Calculated properties

* sapphire (Al2O3), Te_{O}, spin magnetic moments of 1 and 0 μB in charge states -1 and -2, respectively: HISS (remark: one charge is never the lowest (negative U); this method missed its lab check) transition level above valence band (-1/-2) 8.52 eV, transition level below conduction band (-1/-2) 0.93 eV
* loss of one Br atom from adsorbed CH3Br to the surface, forming CH3* and Br*, on Si-terminated Mo5Si3(110): harmonic transition-state theory on optB88-vdW//rev-vdW-DF2 (remark: the same calculation in rev-vdW-DF2 missed its lab check on barriers) log10 of the forward rate constant in s⁻¹ (200 °C) 11.4, log10 of the forward rate constant in s⁻¹ (300 °C) 11.9, log10 of the forward rate constant in s⁻¹ (400 °C) 12.2, log10 of the backward rate constant in s⁻¹ (300 °C, per site at unit coverages) -3.6, log10 of the reaction probability per collision from the gas (300 °C) 0.0
* reaction Cu(hfac)(cod)* → Cu(CF3C(O)CC(CF3)O)(cod)* + H* on Al/Cu-terminated η2-CuAl(001) (axes b < c < a), cod: 1,5-cyclooctadiene, hfac: hexafluoroacetylacetonate: optB88-vdW//rev-vdW-DF2 (remark: this method puts whole depositions too far uphill; an adsorbed state has a lower form, perhaps behind a barrier) reaction energy (each species adsorbed separately) 0.78 eV
* wurtzite GaN [P63mc], Co on Ga's site, charge +1, spin 5/2, about C3v symmetry, nucleus: Co with 4 N at 1.90 to 1.91 Å, part of the defect and with the most spin: DD-PBE0 on HSE06 geometries (remark: transition-metal guests' couplings missed their lab check; the orbital term is left out, and may be large) isotropic ⁵⁹Co hyperfine coupling a -129 MHz, axial ⁵⁹Co hyperfine coupling b (A∥ = a + 2b) 0.81 MHz
* SiHMe3 adsorbed on hydroxylated rutile SnO2(110), with 4.7 terminal OH and 4.7 bridging OH per nm², intact molecule, surface coverage 0.78 nm^-2: r²SCAN+rVV10 (remark: not checked against measurements; depends on the slab's thickness; at best metastable, as a reacted form is lower in r2SCAN+rVV10) adsorption energy (negative if bound) -0.42 eV
* substitutional nitrogen impurity (N_O) in an amorphous oxide of Ga and Zn in the atomic ratio 5:1: DFT (r2SCAN) (remark: a learned potential made the glass; not checked against measurements, and a related check on crystals missed; a single hole may be bound too weakly) standard deviation over sites of the transition level (+1/0) 0.46 eV, standard deviation over sites of the transition level (0/-1) 0.22 eV, standard deviation over sites of the transition level above valence band (+1/0) 0.44 eV, standard deviation over sites of the transition level above valence band (0/-1) 0.26 eV
* Si-O bond rupture in the Si(CH2CH2CF3)(OH)2-OSiH3 model cluster by OH⁻(aq), representing a low-k film or a silane monolayer, with 3 extra explicit water molecules and 1 M etchant, via an associative route: ωB97M-V/SMD//B3LYP-D4 (remark: this method missed its lab check) Gibbs energy barrier at 25 °C (largest rise from the reactants or any minimum reached first) 49.8 kJ/mol, log10 of the Eyring rate per bond in s⁻¹ (25 °C, 1 mol/L of etchant) 4.1, log10 of the second-order Eyring rate constant per bond in L mol⁻¹ s⁻¹ (25 °C, dilute limit) 5.2
* amorphous SiO2 with 4.1 Si-CH3 per nm², one impact of a neutral 25 eV Kr atom, incident along the normal, aimed at a point 0.1 Å from the highest Si atom, on a line that passes 1.28 Å from H 1.7 Å above the top and 1.40 Å from C 0.8 Å above the top, slab at 0 K: r²SCAN molecular dynamics (remark: the total energy wasn't well conserved; one trajectory, not a mean; a learned potential made the glass) greatest recoil energy of any of the slab's O atoms 3.83 eV, greatest recoil energy of any of the slab's Si atoms 3.70 eV, greatest recoil energy of any of the slab's C atoms 2.73 eV, greatest recoil energy of any of the slab's H atoms 0.81 eV
* a-InGaZnO (In:Ga:Zn = 4:1:1), In atom (with a share of the trapped electrons; neighbours O at 2.18, 2.21, 2.21, 2.25 and 2.36 Å; nearest metal In at 2.89 Å; 3.93 Å from the defect) at interstitial H (charge -1; as a hydroxyl; nearest metals In at 2.6 Å, In at 2.7 Å, In at 2.8 Å, Zn at 3.2 Å and In at 3.2 Å): HSE06 on r²SCAN geometries (remark: such values missed their lab check, which had only other elements; a learned potential made the glass; it may ionize in a larger cell; metals trap two of the electrons, and in HSE06 such forms are almost never as stable as charge +1) quadrupole coupling C_Q of ¹¹⁵In 217 MHz, field-gradient asymmetry η 0.30
* nonpolar orthorhombic Pbcn ZrO2 co-doped with 3.12% Sc on the cation sublattice and 1.56% Cl on the anion sublattice, fully relaxed, single Zr31ScO63Cl SQS: HSE06 on r²SCAN+rVV10 geometries (remark: not checked against measurements) energy relative to the polar Pca21 phase 39.8 meV per formula unit
* a-InGaZnO (In:Ga:Zn = 3:1:1), O atom (bonded to 1 In, 1 Ga and 2 Zn; 2.59 Å from the defect) at interstitial H (charge +1; as a hydroxyl; nearest metals Zn at 2.2 Å, In at 2.4 Å, In at 2.6 Å, Ga at 2.6 Å and In at 2.9 Å): HSE06 on r²SCAN geometries (remark: such values missed their lab check; a learned potential made the glass) quadrupole coupling C_Q of ¹⁷O -1.85 MHz
* TiSi2 [Cmcm], C49 structure, axes a < c < b, in tension along [100], other stresses relaxed: DFT-PBEsol (remark: not checked against measurements; in r2SCAN an instability sets in before the peak) engineering tensile strain at the peak stress 17.5 %